Calculated properties

Task: estimate the SCAN result for tetragonal MgRuNi₂C [P4/mmm] (remark: doubtful: it includes the strain energy of another functional's geometry).
Answer: E_form -0.13 eV per atom

Q: What does HSE06 give for trigonal MgZn₂Se₂Te [P3m1] (remark: doubtful: it includes the strain energy of another functional's geometry)?
A: The E_form is -0.87 eV per atom.

Q: What does WC give for tetragonal Tl₄Cu₃AgS₄ [I4̄2m] (remark: doubtful: it includes the strain energy of another functional's geometry)?
A: The E_form is -0.22 eV per atom.

Q: What does SCAN+rVV10 give for tetragonal V₂MoAl [P4₂/mmc] (remark: doubtful: it includes the strain energy of another functional's geometry)?
A: The E_form is -0.20 eV per atom.

Task: estimate the r2SCAN result for tetragonal Ba₂SrCaCd [P4/mmm].
Answer: E_form -0.01 eV per atom

Q: What does r2SCAN give for rhombohedral PbHg₄Se₂Te₃ [R3m]?
A: The E_form is -0.21 eV per atom.

Task: estimate the rev-vdW-DF2 result for YLuAgO2 [I4mm] (remark: doubtful: it includes the strain energy of another functional's geometry).
Answer: E_form -2.59 eV per atom

Task: estimate the mBEEF result for YBiO2Se [Cmcm].
Answer: E_form -2.15 eV per atom